Computed values

DFT-LDA run on ordered In0.6Ga0.4P0.6As0.4 (space group No. 44), (010) biaxial strain, ε = -1.5% finished: atomic volume = 23 Å³ per atom
PET-MAD-S 1.6 (machine-learned potential) run on Sn2SSe (space group R-3m) finished: atomic volume = 26 Å³ per atom